Calculated properties

* baddeleyite-type hafnium oxide, pair made of interstitial Li and a La substitutional on Hf (Li_i–La_Hf), charge +2, spin 1, about C1 symmetry, nucleus: O with 3 Hf at 2.11 to 2.26 Å, 1 O at 2.22 Å and 1 Li at 2.26 Å, 2.22 Å from the atom with the most spin: DD-PBE0 on HSE06 geometries isotropic ¹⁷O hyperfine coupling a -30.4 MHz, axial ¹⁷O hyperfine coupling b (A∥ = a + 2b) -33.8 MHz, quadrupole coupling eQVzz/h of ¹⁷O -6.98 MHz, net spin on the atom (in its Voronoi cell) 0.418 electrons
* alpha-Al2O3 (R-3c), Hf on Al's site next to a vacancy of O, charge -1, spin 1, about C1 symmetry, nucleus: O with 4 Al at 1.86 to 1.98 Å, 3.23 Å from the atom with the most spin: DD-PBE0 on HSE06 geometries (remark: the ground state is unsure) isotropic ¹⁷O hyperfine coupling a -33.0 MHz, axial ¹⁷O hyperfine coupling b (A∥ = a + 2b) -2.76 MHz, quadrupole coupling eQVzz/h of ¹⁷O 2.46 MHz, net spin on the atom (in its Voronoi cell) 0.062 electrons